[r2SCAN] Ga7As5Sb2 (Cm, monoclinic), S atom occupying a Sb lattice site (S_Sb) (site 1 of 2), site fraction 1/6: length of lattice vector a = 7.100 angstrom, lattice constant b = 4.092 angstrom, cell length c = 23.51 angstrom, mean dopant-site bond length (CN = 4) = 2.478 angstrom, volumetric strain based on volume per atom = -0.892 %
[HSE06] SrH12O6Cl2 (P321), Te substituting for Cl, 1 in 4: length of lattice vector a = 8.226 angstrom, mean dopant-site bond length (CN = 6) = 2.529 angstrom, volumetric strain based on volume per atom = 6.087 %
[r2SCAN] kagome-staircase nickel orthovanadate, Fe atom occupying a Ni lattice site (Fe_Ni) (site 2 of 2), site fraction 1/6: length of lattice vector a = 5.880 angstrom, lattice constant b = 11.43 angstrom, cell length c = 8.221 angstrom, mean dopant-site bond length (CN = 6) = 2.063 angstrom, volumetric strain based on volume per atom = 0.855 %
[r2SCAN] zinc telluride (ZnTe) (P6_422, hexagonal), Br atom occupying a Te lattice site (Br_Te), site fraction 1/12: length of lattice vector a = 4.274 angstrom, cell length c = 9.883 angstrom, mean dopant-site bond length (CN = 4) = 2.874 angstrom, volumetric strain based on volume per atom = 0.474 %
[r2SCAN] Sr3Pt7Zn2 (C2/m): length of lattice vector a = 9.639 angstrom, lattice constant b = 5.564 angstrom, cell length c = 9.117 angstrom
[r²SCAN+rVV10] Ta3MoVSe10 (R3m): length of lattice vector a = 3.406 angstrom, cell length c = 96.67 angstrom
[r2SCAN] HgZn4SSe4 (F222): length of lattice vector a = 5.683 angstrom, lattice constant b = 5.695 angstrom, cell length c = 28.80 angstrom, density = 5.772 g/cm3, mean nearest-neighbor separation = 2.447 angstrom, average bond length from Se to its 4 closest atoms = 2.503 angstrom
[PBEsol] BiF2Cl, (001) slab, thickness: approx. 14 Å, indexing: ordered cell: length of lattice vector a = 3.849 angstrom, lattice constant b = 9.903 angstrom, mean nearest-neighbor separation = 2.459 angstrom, vertical distance between the top and bottom atoms = 13.27 angstrom
[PBEsol] CoNiB (Fdd2, orthorhombic): length of lattice vector a = 7.862 angstrom, lattice constant b = 9.176 angstrom, cell length c = 6.051 angstrom, density = 7.816 g/cm3, mean nearest-neighbor separation = 1.952 angstrom, separation of the closest pair of atoms = 1.927 angstrom
[r2SCAN] Ti4NiAgAl6 (Imm2, orthorhombic): length of lattice vector a = 3.898 angstrom, lattice constant b = 3.948 angstrom, cell length c = 23.97 angstrom
[r2SCAN] MnAgAl2 (P4/mmm, tetragonal), Re atom occupying a Mn lattice site (Re_Mn), site fraction 1/8: length of lattice vector a = 2.818 angstrom, cell length c = 7.543 angstrom, mean dopant-site bond length (CN = 12) = 2.706 angstrom, volumetric strain based on volume per atom = 0.150 %
[r2SCAN] In4Ga3P2As5 (R3m, rhombohedral): length of lattice vector a = 4.141 angstrom, cell length c = 71.44 angstrom
[r2SCAN] phi-AgIn2 (I4/mcm, tetragonal) (remark: doubtful: the k-mesh, or the interpolation on it, may be too coarse): length of lattice vector a = 6.828 angstrom, cell length c = 5.787 angstrom [experiment: a = 6.87, c = 5.6 Å (γ, CuAl2 type (C16))]
[r2SCAN] Mg6In2Ga (P-62m): length of lattice vector a = 8.036 angstrom, cell length c = 3.484 angstrom, density = 3.793 g/cm3, mean nearest-neighbor separation = 2.882 angstrom, separation of the closest pair of atoms = 2.781 angstrom
[r²SCAN+rVV10] 1T-NbSe2 (P-3m1), Y substituting for Nb, 1 in 9: length of lattice vector a = 3.563 angstrom, cell length c = 6.234 angstrom, mean dopant-site bond length (CN = 6) = 2.755 angstrom, volumetric strain based on volume per atom = 3.534 %
[HSE06] AGS (AgGaS2) (Pna2_1, orthorhombic), Cl atom occupying a S lattice site (Cl_S) (site 2 of 2), site fraction 1/16: length of lattice vector a = 6.831 angstrom, lattice constant b = 8.069 angstrom, cell length c = 6.488 angstrom, mean dopant-site bond length (CN = 4) = 2.774 angstrom, volumetric strain based on volume per atom = 2.246 %
[r2SCAN] Mg2Zn2S3Se (R3m, rhombohedral), In atom occupying a Zn lattice site (In_Zn) (next to 4 S), site fraction 1/8: length of lattice vector a = 4.003 angstrom, cell length c = 38.86 angstrom, mean dopant-site bond length (CN = 4) = 2.600 angstrom, volumetric strain based on volume per atom = 2.698 %
[r2SCAN] RuCo2PtAl4 (C2/m, monoclinic), Ni atom occupying a Co lattice site (Ni_Co), site fraction 1/8: length of lattice vector a = 5.788 angstrom, lattice constant b = 11.50 angstrom, cell length c = 3.015 angstrom, mean dopant-site bond length (CN = 8) = 2.506 angstrom, volumetric strain based on volume per atom = 0.272 %
[r²SCAN+rVV10] WMoSe2Te2 (P-3m1, trigonal): length of lattice vector a = 3.412 angstrom, cell length c = 27.42 angstrom
[HSE06] PbFCl-type calcium hydride chloride: length of lattice vector a = 3.799 angstrom, cell length c = 7.056 angstrom [experiment: a = 3.851, c = 6.861 Å (PbFCl type)]
[r2SCAN] HfMn4In (F-43m, cubic): length of lattice vector a = 7.415 angstrom
[r2SCAN] Pd2In3 (P-3m1, trigonal), Fe atom occupying a Pd lattice site (Fe_Pd), site fraction 1/12: length of lattice vector a = 4.555 angstrom, cell length c = 5.534 angstrom, mean dopant-site bond length (CN = 11) = 2.870 angstrom, volumetric strain based on volume per atom = -0.307 %
[r2SCAN] MgZn2S2Te (Imm2, orthorhombic), Ca atom occupying a Mg lattice site (Ca_Mg), site fraction 1/5: length of lattice vector a = 4.036 angstrom, lattice constant b = 4.131 angstrom, cell length c = 17.26 angstrom, mean dopant-site bond length (CN = 4) = 2.809 angstrom, volumetric strain based on volume per atom = 1.849 %
[r2SCAN] MoCo3Al2 (P4/mmm, tetragonal): length of lattice vector a = 2.736 angstrom, cell length c = 9.371 angstrom, density = 7.736 g/cm3, mean nearest-neighbor separation = 2.456 angstrom, average bond length from Mo to its 12 closest atoms = 2.657 angstrom